Calculations on the reaction O-H* + TaCl5 → O-TaCl4* + HCl (first ligand exchange) on hydroxylated α-Al2O3(0001), with 15.3 bridging OH per nm² (1.37 nm² cell) with HSE06-D3(BJ)//r2SCAN+rVV10 (remark: not checked against measurements) yield an adsorption energy before reaction (negative if bound) of -1.66 eV, a reaction energy (from the separated reactants to the separated products) of -1.04 eV, a reaction energy (from the separated reactants to the separated products, at the best site found) of -1.97 eV, a reaction energy (from the separated reactants to the adsorbed products, before desorption) of -1.54 eV and a desorption energy of the gaseous product of 0.50 eV.
Calculations on an H atom (of a hydroxyl; nearest O at 1.026 and 1.54 Å; its O has Ga at 1.84 Å (which has 4 O), Zn at 2.14 Å (5 O), In at 2.28 Å (4 O)) at interstitial H (charge -1; as a hydroxyl; nearest metals Ga at 2.4 Å, Ga at 2.6 Å, Zn at 2.6 Å, In at 2.7 Å and In at 2.8 Å) in amorphous In-Ga-Zn oxide (In:Ga:Zn = 5:1:3) with LAK on r2SCAN geometries (remark: such values missed their lab check, which had only other elements; a learned potential made the glass; it may ionize in a larger cell; metals trap two of the electrons, and in HSE06 such forms are almost never as stable as charge +1; includes a lasting rearrangement of the glass) yield a quadrupole coupling C_Q of ²H of 0.137 MHz and a field-gradient asymmetry η of 0.08.
Calculations on NiHCl* on Ni(111) with rev-vdW-DF2 yield a net Bader charge on the adsorbate of -0.37 e, a work function change on adsorption (one adsorbate per 0.85 nm²) of -0.03 eV and a highest harmonic wavenumber of the adsorbate of 1369 cm-1.
With ωB97X-D3(BJ), we obtain for gaseous TaO(OMe)3 (name: trimethoxooxotantalum) a shortest Ta-O distance (center to ligand) of 1.726 Å, a longest Ta-O distance (center to ligand) of 1.900 Å, a smallest O-Ta-O angle of 108 degrees and a largest O-Ta-O angle of 111 degrees.
With rev-vdW-DF2, we obtain for PH3/IrAl(110) with mixed Al/Ir termination (remark: this method missed its lab check on binding energies) a harmonic free energy of adsorption at 10 Pa (200 °C) of -0.59 eV, a harmonic free energy of adsorption at 10 Pa (300 °C) of -0.36 eV and a harmonic free energy of adsorption at 10 Pa (400 °C) of -0.13 eV.
Calculations on the gas-phase dissociative ionization e⁻ + Rh(EtCp)(CO) → Rh(EtCp)⁺ + CO + 2 e⁻ with r2SCAN-D4//ωB97X-D3(BJ) (remark: not checked against measurements; a ground state's spin is unsure) yield a thermochemical threshold energy at 0 K of 8.60 eV.
Calculations on the Sn + Sb system (two neutral atoms in free space) (pair energy minus the sum of the isolated-atom energies, lowest state found) with scalar-relativistic r2SCAN (remark: not checked against measurements) yield an interaction energy (1.4 Å apart) of 50.94 eV, an interaction energy (1.5 Å apart) of 33.26 eV, an interaction energy (1.6 Å apart) of 21.46 eV, an interaction energy (1.8 Å apart) of 7.943 eV, an interaction energy (2 Å apart) of 1.642 eV and an interaction energy (2.2 Å apart) of -1.105 eV.
With transition-state theory on optB88-vdW//r2SCAN+rVV10, we obtain for bis(cyclopentadienyl)dimethylhafnium adsorbed on a full inhibitor layer of trimethoxy(propyl)silane (bound by Si(nPr)(OMe)3 → SiC5H13O2* + CH2O* + ½ H2; 2.0 per nm²), less one molecule per cell, on bare W(110) surface (1.48 nm² surface unit cell) (remark: not checked against measurements; the reference layer relaxed to a lower form; with estimated vibrations) a Arrhenius activation energy of molecular desorption (250 °C) of 1.76 eV, a log10 of the rate constant of molecular desorption in s⁻¹ (150 °C) of -0.1, a log10 of the rate constant of molecular desorption in s⁻¹ (250 °C) of 4.0 and a log10 of the rate constant of molecular desorption in s⁻¹ (350 °C) of 6.7.